Formula & System & Theory & Remark & Vertical level above valence band of 4H-SiC (charge -2 to -1) [eV] & Relaxation energy after the vertical transition (charge -2 to -1) [eV] & Mass-weighted displacement ΔQ between the charge states (-1/-2) [amu^½ Å] \\
\hline
interstitial C near the interface between nitrided SiO$_2$ and the polar faces of 4H-SiC & 5.6 Å into the amorphous SiO2 from interface 2, the C face, (000-1), of 4H-SiC against nitrided SiO2, bonded to 2 O + 1 Si at charge +2, bonded to 1 O + 2 Si at charge -2 & HSE06 hybrid DFT & one site in one model; includes a wider rearrangement of the stack; its rebonding leaves an atom further out short of a bond; involves a charge that breaks a bond of the interface's own; the defect moves or rebonds away from this site; not converged with the cell's size; this method missed its lab check; includes rebonding & 1.24 & 1.62 & 19.7 \\